DFT results

* MoOCl on (110)-oriented tetragonal MoSi2 with a mixed Mo/Si terminating layer: rev-vdW-DF2 (remark: this method missed its lab check on binding energies) ΔG_ads (harmonic approximation, 200 °C, 10 Pa) -3.97 eV, ΔG_ads (harmonic approximation, 300 °C, 10 Pa) -3.67 eV, ΔG_ads (harmonic approximation, 400 °C, 10 Pa) -3.37 eV
* oxygen vacancy near the a-SiO2/a-InGaZnO4 interface (model 2), at a depth of 4.4 Å in amorphous SiO2 from interface 1, 2-fold coordinated by Si: HSE (remark: one site in one model; this method missed its lab check) A_iso(29Si) of the atom with the highest spin population, q = +1 -1522.9 MHz
* RuAl(110) slab with one Ga atom substituted at the Ru site 2.1 Å below its Al/Ru-terminated surface: BEEF-vdW on rescaled rev-vdW-DF2 geometries (remark: the same calculation in rev-vdW-DF2 missed its lab check on pure metals) substitution energy E_sub with GaH3 gas minus 3/2 H2 as the Ga reservoir and solid Ru as the Ru reservoir -1.10 eV, seg. energy (ref. like site at depth 4.2 Å, negative favors this site) -0.38 eV
* CH2C* → CHC* + H* on the Si/Ti-terminated C54-TiSi2(131) surface (lattice parameters a < b < c): rev-vdW-DF2 (remark: this method missed its lab check) activation energy (Ea) relative to the adsorbed reactant state 1.07 eV
* H-covered Ge(001)-2×1, with its top layer of Si, band of the bend of SiH bonded to two Ge (the higher in wavenumber of 2 such; one mode per cell) at the reacting site after the step H* + H* → H2(g) (with both atoms from the first of two neighbouring top atoms that aren't dimerised (SiH-H and SiH-H); each site atom also has an outer H), 2.6 nm² cell: rev-vdW-DF2 (remark: the product may have lower forms) harmonic frequency ω 606 cm^-1
* methyl-terminated amorphous SiO2 with residual OH (2.8 Si-CH3 and 1.4 OH per nm²), a model of SiOCH, reaction O-H* + Ru(tmm)(CO)3 → O-Ru(CO)3(tmm·H)* (Ru(tmm)(CO)3 = tricarbonyl(trimethylenemethane)ruthenium) at a full inhibitor layer of benzoic acid (bound by PhCOOH + OH* → C7H5O2* + H2O; 0.7 per nm²), 1.45 nm² supercell: r²SCAN+rVV10 (remark: one patch of a glass that a learned potential made; the slab may have a lower form) H–C distance between the reacting atoms in the transition state 1.49 Å, Ru–O distance between the reacting atoms in the transition state 2.27 Å, O–H distance between the reacting atoms in the transition state 1.14 Å, Ru–C distance between the reacting atoms in the transition state 3.33 Å
* CH2 adsorbate on a hydroxylated TiO2(001) anatase surface with a terminal OH coverage of 4.7 per nm², coverage 0.78 per nm², reacted: CH3 (with H from the surface, on O): RPBE-D3//r²SCAN+rVV10 (remark: not checked against measurements; the real surface's reconstruction is left out; other products may be lower) adsorption energy of the reacted state relative to the gas-phase molecule (negative if exothermic) -3.70 eV
* amorphous GaZnO_x (Ga/Zn = 1/1), O atom (neighbours Zn at 1.89 Å (which has 3 O), Zn at 1.95 Å (4 O), Zn at 1.96 Å (4 O), Zn at 2.06 Å (4 O); 2.47 Å from the defect) at interstitial H (charge 0; as H on metal; nearest metals Zn at 1.8 Å, Zn at 1.9 Å, Zn at 2.2 Å, Zn at 2.6 Å and Zn at 2.8 Å): HSE06 on r²SCAN geometries (remark: a learned potential made the glass; the structure isn't a minimum in HSE06; this form is never the stable one in HSE06) Ns↑ − Ns↓ in the atom's PAW sphere 0.004 electrons, p contribution to the atom's net spin in its projector augmented-wave (PAW) sphere 0.123 electrons